A sheet of Al2SeS (space group P63mc) (1 layer) was studied in r²SCAN+D4, where its direction-averaged hole mass mh (harmonic mean) equals 2.352 mₑ.
Within GGA-PBEsol, La2YNbO7 (space group Ama2) is found to have a direction-averaged hole mass mh (harmonic mean) of 1.727 mₑ.
Within GGA-PBEsol, YLuO3 (space group R3c) (remark: doubtful) is found to have a direction-averaged hole mass mh (harmonic mean) of 1.791 mₑ.
Within PBE+D3(BJ), Bi2Te3 (dibismuth tritelluride) (space group R-3m) (remark: doubtful: the gap is so narrow that the bands may be inverted) is found to have a direction-averaged hole mass mh (harmonic mean) of 0.058 mₑ. In experiments on it, the hole mass is 0.21 m_e (300 K).